Calculated properties

r2SCAN predicts that K4Ac3PuO8 in R-3m has a splitting between the top valence band and the next same-spin band of 0.11 eV and a separation of the valence-band edges of the two spin channels of 2.66 eV.
r2SCAN+rVV10 gives La3IrBiO in P21/m a wavelength of the dip in R(λ) of 720 nm and a reflectivity at the dip wavelength of 36 %.
r2SCAN predicts that Zr3PdPtAuZn3 in P-6 has a formation energy per atom of -0.69 eV per atom.
r2SCAN gives Mo5N6 in P63/mcm a plasma frequency of 1.56 eV, an rms Fermi velocity ⟨v_F²⟩^(1/2) of 3.56 ×10⁵ m/s, a resistivity–mean free path product (ρλ) of 76.6 ×10⁻¹⁶ Ω m², a minimum plasma frequency of 1.52 eV, a highest plasma frequency ωp in any direction of 1.64 eV and a ρ0λ along the best axis of 73.9 ×10⁻¹⁶ Ω m².
r2SCAN predicts that ZrTaCr in Imma has a number of 4d electrons per zirconium atom in filled states of 3.0, a zirconium 4d band centre (filled states only, Fermi level at zero) of -1.36 eV, a number of 5d electrons per tantalum atom in filled states of 4.1, a tantalum 5d band centre (filled states only, Fermi level at zero) of -1.68 eV, a number of 3d electrons per chromium atom in filled states of 5.0 and a chromium 3d band centre (filled states only, Fermi level at zero) of -1.84 eV.
r2SCAN gives YHfSi in P4/nmm a R at λ = 450 nm of 48 %, a R at λ = 550 nm of 47 %, a R at λ = 633 nm of 45 % and a R at λ = 650 nm of 44 %.
HSE06 predicts that Na6CrCl8 in I4/mmm has a largest magnitude of the magnetisation integrated over one Cr-centred atomic sphere of 3.50 Bohr magnetons.
r2SCAN predicts that Sr2CuAgP2 in P-6m2 has a slope of Eg versus pressure of -4.7 meV/GPa, a theoretical volume deformation potential of the band gap aV of 0.30 eV, a theoretical logarithmic volume derivative of the minimum direct bandgap of -4.05 eV and a modulus of hydrostatic compression of 64.0 GPa.
r2SCAN+rVV10 predicts that BaSmAuTe3 in Cmcm has an electron mass parallel to the a-axis of 0.35 m0, a c-axis electron effective mass of 1.1 m0 and a me*[010] of 1.7 m0.
r2SCAN predicts that Ti4AuSiC2 in P-6m2 has an interband part of Im ε(ω) at a photon energy of 0.5 eV of 46, an interband part of Im ε(ω) at a photon energy of 0.75 eV of 51, an interband part of Im ε(ω) at a photon energy of 1 eV of 53, an interband part of Im ε(ω) at a photon energy of 1.25 eV of 33, an interband part of Im ε(ω) at a photon energy of 1.5 eV of 25 and an interband part of Im ε(ω) at a photon energy of 2 eV of 16.
r2SCAN predicts that Mg14VZn in Amm2 has an average atomic basin volume of magnesium from Bader analysis of 14.2 Å3, an average atomic basin volume of vanadium from Bader analysis of 54.0 Å3 and an average atomic basin volume of zinc from Bader analysis of 37.2 Å3.
r2SCAN gives Nb2GeC MAX phase a B0 of 206 GPa.
r2SCAN gives MnNi2Al5 in I4/mmm a resistivity × MFP, worst axis of 18.2 ×10⁻¹⁶ Ω m² and a degree of spin polarization of the current of 49 %.
r2SCAN predicts that LiGeTaO5 in P21/c has a conduction-band effective mass of 1.40 m0.
r2SCAN gives Ti2MnPtC in P4/mmm an average Bader charge of Ti of 1.60 e, an average Bader charge of Mn of 0.79 e, an average Bader charge of Pt of -2.03 e and an average Bader charge of C of -1.96 e.
r2SCAN+U gives KFe2(HSeO3)(SeO3)3 in P2 an average Bader charge of K of 0.89 e, an average Bader charge of Fe of 2.00 e, an average Bader charge of H of 0.66 e, an average Bader charge of Se of 2.08 e and an average Bader charge of O of -1.16 e.